First-principles data

- InGa2PAs2 (P3m1), Cd incorporated on the In sublattice (Cd_In), site fraction 1/4: DFT-r2SCAN ΔE_sub 0.75 eV